Computed values

| Crystal | Space group | System | Method | Remark | Calculated VBM–CBM gap [eV] | experiment |
|---|---|---|---|---|---|---|
| Rb3S32Ta3W13 | P-6m2 | - | DFT-HSE06 | - | 2.21 | - |
| AgBe7S16TlZn7 | P1 | - | r2SCANh | - | 1.83 | - |
| SrSiP2 | I-42d | - | HSEsol | - | 1.75 | - |
| CaO4SiSr | P2_1/c | - | DFT-HSE06 | - | 6.42 | - |
| double perovskite Ba2GdO6Ta | I4/m | - | DFT-HSE06 | - | 5.02 | - |
| C3GaNSi3 | Amm2 | - | G0W0 with spin-orbit coupling | - | 2.65 | - |
| Al24Ge4O48TcZr | P2 | - | DFT-HSE06 | - | 2.91 | - |
| Ge2Zr | Cmcm | - | DFT-r2SCAN | - | 0.00 | band gap = 0 eV (oC12 (ZrSi2), a metal, no gap) |
| ordered Na0.5Li0.5ScTe2 | P-3m1 | - | DFT-HSE06 | - | 1.31 | - |
| Cl4CuNd | I4_1/a | - | r2SCAN+rVV10 | 4f levels left out | 2.44 | - |
| SeSi | P2_1/c | start: r²SCAN | GW (G0W0@r2SCAN) | - | 1.48 | - |
| ordered SrSn0.5Si0.5N2 | I-4 | - | evGW0 | - | 4.02 | - |
| CaCu4Y4Zn | P4/m | - | DFT-r2SCAN | - | 0.00 | - |
| BaLiO6OsSr | F-43m | - | DFT-HSE06 | - | 0.24 | - |
| B4O7Sn | P2/c | - | DFT-r2SCAN | - | 3.40 | - |
| Ni3Cu2 | I4/mmm | - | DFT-r2SCAN | - | 0.00 | - |